PBEsol + Landauer transport gives the N-terminated rock-salt TaN(111) / Al-terminated θ-CuAl2(110) junction (from bottom to top, interface supercell of 7:3 surface cells, strain no more than 1.6%, close-packed rows 17° off those of the crystal before) (remark: the same calculation in r2SCAN missed its lab check on sharp joins of pure metals; an idealized interface; may not be converged) a resistance-area product of 4.82 fΩ m², a mode-averaged reflection probability of electrons injected from the bottom TaN electrode of 89.4 %, a R̄ for electrons incident from the upper CuAl<sub>2</sub> of 80.6 % and a Landauer conductance per unit area of 0.1763 ×10¹⁵ S/m². LAK + Landauer transport gives the fcc Ir(111) / Si-terminated fluorite CoSi2(111) junction (from bottom to top, interface supercell of 13:7 surface cells, strain no more than 0.7%, close-packed rows 5° off those of the crystal before) (remark: the same calculation in r2SCAN missed its lab check on sharp joins of pure metals; an idealized interface) a resistance-area product of 1.50 fΩ m², a mean electron reflection probability for incidence from the lower Ir of 77.1 %, a R̄ for electrons incident from the upper CoSi<sub>2</sub> of 48.8 % and a Landauer conductance per unit area of 0.4191 ×10¹⁵ S/m². PBEsol + SOC + Landauer transport predicts that the Σ77 (645)[11-2] symmetric tilt grain boundary in bcc W (remark: the same calculation in r2SCAN missed its lab check) has a resistance-area product of 1.46 fΩ m², a mean electron reflectivity of 53.4 % and a Landauer conductance per unit area of 0.3669 ×10¹⁵ S/m². LAK + Landauer transport predicts that the Σ13 (31-40) twin boundary in WC-type MoP (remark: the same calculation in r2SCAN missed its lab check on pure metals' clean boundaries) has a resistance-area product of 3.91 fΩ m², a mean electron reflectivity of 69.6 % and a Landauer conductance per unit area of 0.1779 ×10¹⁵ S/m². r2SCAN + Landauer transport predicts that the MnP-type NiSi(010) / rock-salt TiN(001) junction (listed from the bottom up, matched at 5:16 surface cells, strained by up to 2.4%, each crystal's close-packed rows turned from the last one's by 3°) (remark: this method missed its lab check on sharp joins of pure metals; an idealized interface; a lower structure may exist) has a resistance-area product of 2.44 fΩ m², a mode-averaged reflection probability of electrons injected from the bottom NiSi electrode of 53.2 %, a R̄ for electrons incident from the upper TiN of 76.4 % and a Landauer conductance per unit area of 0.2660 ×10¹⁵ S/m². PBEsol + Landauer transport gives the bcc Mo(110) / Pnma Ru2Si(010) junction (listed from the bottom up, matched at 11:2 surface cells, strained by up to 0.4%, each crystal's close-packed rows turned from the last one's by 6°) (remark: the same calculation in r2SCAN missed its lab check on sharp joins of pure metals; an idealized interface; may not be converged) a resistance-area product of 1.42 fΩ m², a mean electron reflection probability for incidence from the lower Mo of 66.5 %, a R̄ for electrons incident from the upper Ru<sub>2</sub>Si of 46.5 % and a Landauer conductance per unit area of 0.3974 ×10¹⁵ S/m². PBEsol + Landauer transport gives the Σ3 CSL asymmetric tilt boundary in bcc Mo (GB planes (44-5) and (-2-27), rotation axis [1-10]) (remark: the same calculation in r2SCAN missed its lab check) a resistance-area product of 0.682 fΩ m², a mean reflection coefficient for electrons arriving from the (44-5) grain of 45.9 %, a mean reflection coefficient for electrons arriving from the (-2-27) grain of 46.4 % and a Landauer conductance per unit area of 0.6769 ×10¹⁵ S/m². LAK + Landauer transport gives the Σ5 (210)[001] symmetric tilt grain boundary in θ-CuAl2 (remark: the same calculation in r2SCAN missed its lab check on pure metals' clean boundaries; may include another fault beside the boundary) a resistance-area product of 0.646 fΩ m², a mean electron reflectivity of 36.8 % and a Landauer conductance per unit area of 0.5691 ×10¹⁵ S/m². PBEsol + SOC + Landauer transport predicts that the fcc Au Σ9[1-10](114) STGB (remark: the same calculation in r2SCAN missed its lab check; a lower structure may exist; may depend on the cell's size) has a resistance-area product of 0.172 fΩ m², a mean electron reflectivity of 13.1 % and a Landauer conductance per unit area of 0.7632 ×10¹⁵ S/m². r2SCAN + Landauer transport gives the (3 -2 5)//(-4 -1 5) asymmetric boundary (66°) in MnP-structured NiSi (remark: this method missed its lab check on pure metals' clean boundaries; a lower structure may exist; may depend on the cell's size; may not be converged) a resistance-area product of 1.91 fΩ m², a mean reflection coefficient for electrons arriving from the (3 -2 5) grain of 53.0 %, a mean reflection coefficient for electrons arriving from the (-4 -1 5) grain of 54.2 % and a Landauer conductance per unit area of 0.2815 ×10¹⁵ S/m². LAK + Landauer transport gives the hcp Ru(0001) / fcc Rh(111) junction (the lowest in energy of 3 small samples, listed from the bottom up, strained by up to 0.3%, close-packed rows parallel, with about 25% of the atoms exchanged at random between the two interfacial planes) (remark: the same calculation in r2SCAN missed its lab check on sharp joins of pure metals; the mixing is imposed, and needn't be stable) a resistance-area product of 0.317 fΩ m², a mean electron reflection probability for incidence from the lower Ru of 29.6 %, an average probability that an electron coming from the upper Rh is reflected of 46.2 % and a Landauer conductance per unit area of 1.197 ×10¹⁵ S/m². LAK + Landauer transport predicts that the Σ17 (223)[1-10] symmetric tilt grain boundary in fluorite CoSi2 (remark: the same calculation in r2SCAN missed its lab check on pure metals' clean boundaries; may include another fault beside the boundary; a lower structure may exist; may depend on the cell's size; the boundary is a wide layer) has a resistance-area product of 2.81 fΩ m², a mean electron reflectivity of 69.6 % and a Landauer conductance per unit area of 0.2474 ×10¹⁵ S/m². PBEsol + Landauer transport predicts that a layer of carbon (7.1 atoms/nm²) sandwiched between two (110) surfaces of C11b-type MoSi<sub>2</sub> (bottom-to-top order, close-packed directions parallel) (remark: the same calculation in r2SCAN missed its lab check on sharp joins of pure metals; an idealized interface; sensitive to the cell, as the crystal has few channels; a lower structure may exist) has a resistance-area product of 7.37 fΩ m², a mean electron reflectivity of 47.2 % and a Landauer conductance per unit area of 0.06401 ×10¹⁵ S/m². LAK + Landauer transport predicts that the bcc Mo(110) / L12 Ni3Si(111) junction (from bottom to top, interface supercell of 12:4 surface cells, strain no more than 2.5%, close-packed rows 7° off those of the crystal before) (remark: the same calculation in r2SCAN missed its lab check on sharp joins of pure metals; an idealized interface) has a resistance-area product of 4.74 fΩ m², a mean electron reflection probability for incidence from the lower Mo of 86.5 %, a R̄ for electrons incident from the upper Ni<sub>3</sub>Si of 55.3 % and a Landauer conductance per unit area of 0.1496 ×10¹⁵ S/m². LAK + Landauer transport predicts that Cl at 7 atoms per nm² sandwiched between hcp Ru(0001) leads (bottom-to-top order, close-packed directions parallel) (remark: the same calculation in r2SCAN missed its lab check on sharp joins of pure metals; an idealized interface) has a resistance-area product of 1.02 fΩ m², a mean electron reflectivity of 63.6 % and a Landauer conductance per unit area of 0.6218 ×10¹⁵ S/m². LAK + Landauer transport predicts that fcc iridium(111) electrodes sandwiching roughly 10 Å of melt-quenched TiN (most stable of 3 small sampled cells, bottom-to-top order, close-packed rows aligned, the two electrodes aligned) (remark: the same calculation in r2SCAN missed its lab check on sharp joins of pure metals; a learned potential made the glass; the film is partly ordered) has a resistance-area product of 5.54 fΩ m², a mean electron reflectivity of 91.2 % and a Landauer conductance per unit area of 0.1646 ×10¹⁵ S/m². PBEsol + Landauer transport gives the rock-salt TiC(001) / bcc Mo(110) junction (from bottom to top, interface supercell of 5:7 surface cells, strain no more than 1.5%, close-packed rows 9° off those of the crystal before) (remark: the same calculation in r2SCAN missed its lab check on sharp joins of pure metals; an idealized interface) a resistance-area product of 6.29 fΩ m², a mode-averaged reflection probability of electrons injected from the bottom TiC electrode of 59.5 %, an average probability that an electron coming from the upper Mo is reflected of 90.3 % and a Landauer conductance per unit area of 0.1191 ×10¹⁵ S/m². r2SCAN + Landauer transport gives the Σ5 (430)/(100)[001] asymmetric tilt grain boundary in fcc Ir (remark: this method missed its lab check; may not be converged) a resistance-area product of 0.750 fΩ m², a mean electron reflectivity of 60.3 % and a Landauer conductance per unit area of 0.8044 ×10¹⁵ S/m². PBEsol + Landauer transport gives the Σ25 (710)[001] symmetric tilt grain boundary in fcc Al (remark: the same calculation in r2SCAN missed its lab check) a resistance-area product of 0.255 fΩ m², a mean electron reflectivity of 28.2 % and a Landauer conductance per unit area of 1.104 ×10¹⁵ S/m². PBEsol + Landauer transport predicts that the Rh-Rh contact between fcc (111) faces with interfacial Si at 3.6 at/nm² (lower layer first, close-packed directions parallel, aligned electrodes) (remark: the same calculation in r2SCAN missed its lab check on sharp joins of pure metals; an idealized interface; a lower structure may exist) has a resistance-area product of 0.238 fΩ m², a mean electron reflectivity of 34.0 % and a Landauer conductance per unit area of 1.429 ×10¹⁵ S/m². LAK + Landauer transport gives the Pd3Si-terminated Fe2P-type Pd2Si(0001) / 7.4 Cl atoms per nm² / Pd3Si2-terminated Fe2P-type Pd2Si(0001) junction (listed from the bottom up, close-packed rows parallel, the two leads aligned) (remark: the same calculation in r2SCAN missed its lab check on sharp joins of pure metals; an idealized interface) a resistance-area product of 8.47 fΩ m², a mean electron reflectivity of 80.2 % and a Landauer conductance per unit area of 0.09469 ×10¹⁵ S/m². PBEsol + Landauer transport predicts that the fcc Rh(111) / Mo-terminated A15 Mo3Si(001) junction (from bottom to top, interface supercell of 15:4 surface cells, strain no more than 1.4%, close-packed rows 14° off those of the crystal before) (remark: the same calculation in r2SCAN missed its lab check on sharp joins of pure metals; an idealized interface; may not be converged) has a resistance-area product of 1.32 fΩ m², a mean electron reflection probability for incidence from the lower Rh of 79.1 %, a R̄ for electrons incident from the upper Mo<sub>3</sub>Si of 42.2 % and a Landauer conductance per unit area of 0.4582 ×10¹⁵ S/m². LAK + Landauer transport gives the Σ75 (7-51)[11-2] symmetric tilt grain boundary in rock-salt TiC (remark: the same calculation in r2SCAN missed its lab check on pure metals' clean boundaries) a resistance-area product of 6.65 fΩ m², a mean electron reflectivity of 68.4 % and a Landauer conductance per unit area of 0.1028 ×10¹⁵ S/m². r2SCAN + Landauer transport predicts that the C54 TiSi2(001) / about 5 Å of melt-quenched TaN / C54 TiSi2(001) junction (the lowest in energy of 3 small samples, listed from the bottom up, close-packed rows parallel, with a the shortest axis and c the longest) (remark: this method missed its lab check on sharp joins of pure metals; a learned potential made the glass; the film is partly ordered; the film has reacted with the leads) has a resistance-area product of 4.24 fΩ m², a mean electron reflectivity of 69.6 % and a Landauer conductance per unit area of 0.1640 ×10¹⁵ S/m².